At the PET-OMAD-S (machine-learned potential) level, yttrium osmium antimonide (YOs4Sb12) in Im-3 shows an E_f of -0.1 eV/atom.
According to PET-OMat-S (machine-learned potential), hafnium tantalum niobium nitride (HfTaNbN3) in I4mm has an E_f of -1.3 eV/atom.
At the SevenNet-0 (machine-learned potential) level, mercury silver fluoride (Hg2AgF3) in P-3m1 shows an E_f of -0.9 eV/atom.
According to PBEsol, scandium copper gallium oxide (ScCu2GaO4) in C2/m has an E_f of -1.9 eV/atom.
At the PBEsol level, Li5FBr4 in I4/mmm shows an E_f of -1.8 eV/atom.
At the PBEsol level, CrTiCN in P4/mmm shows an E_f of -0.8 eV/atom.
According to LDA, gold vanadium oxide (AuVO2) in R-3m (FM) (remark: doubtful: it includes the strain energy of another functional's geometry) has an E_f of -1.8 eV/atom.
According to MACE-MPA-0 (machine-learned potential), 1T-chromium diselenide (remark: doubtful: it includes the strain energy of another functional's geometry) has an E_f of -0.5 eV/atom.
According to r2SCAN, a nanosheet of HfSnS2Se2 (remark: doubtful: it includes the strain energy of another functional's geometry) has an E_f of -1.0 eV/atom.
According to PBEsol, lanthanum disilicate (La2Si2O7) in Fd-3m has an E_f of -3.0 eV/atom.
According to LDA, Ga2PAs in P3m1 (P3m1-ordered, unlike-pair fraction 33%) has an E_f of -0.3 eV/atom.
At the MACE-MPA-0 (machine-learned potential) level, lead mercury zinc telluride (PbHg2ZnTe4) in Amm2 shows an E_f of -0.2 eV/atom.
According to r²SCAN+D3(BJ), lithium gold antimonide (LiAuSb) in P-43m has an E_f of -0.2 eV/atom.
At the PBEsol level, intermetallic MnFe3 in P2/m (remark: doubtful: it includes the strain energy of another functional's geometry) shows an E_f of 0.1 eV/atom.
At the PBEsol level, lithium yttrium bismuth sulfide (Li2YBiS4) in C2/m shows an E_f of -1.3 eV/atom.
At the SevenNet-0 (machine-learned potential) level, thallium mercury oxide (TlHg3O2) in Pmma (remark: doubtful: it includes the strain energy of another functional's geometry) shows an E_f of -0.1 eV/atom.